Calculated properties

[r²SCAN] tetragonal CoPt2 intermetallic (space group I4_1/amd): saturation magnetisation μ_0M_s = 0.77 T, abs((N_↑ − N_↓)/(N_↑ + N_↓)) at E_F = 40 %, energy advantage of parallel spin alignment over the best alternative arrangement = 22 meV per magnetic atom
[r²SCAN+rVV10] Ba2BiTe (space group C2/m): saturation magnetisation μ_0M_s = 0.00 T, energy advantage of parallel spin alignment over the best alternative arrangement = -11 meV per magnetic atom
[r²SCAN+U] fayalite (Fe2SiO4): saturation magnetisation μ_0M_s = 0.00 T, energy advantage of parallel spin alignment over the best alternative arrangement = -15 meV per magnetic atom